DFT results

Na4Cl3F [Pm-3m] by GGA-PBE (remark: doubtful: the cell and its end members may not have kept one structure) → energy of mixing from NaCl and NaF in the Fm-3m structure 76.44 meV/atom
Na4ClF3 [Pm-3m] by LDA (remark: doubtful: it includes the strain energy of another functional's geometry) → energy of mixing from NaCl and NaF in the Fm-3m structure 137.7 meV/atom